DFT results

We ran r2SCAN on CsCl-type CoSi [Pm-3m] and found that its net magnetic moment μ is 0.45 μB/atom.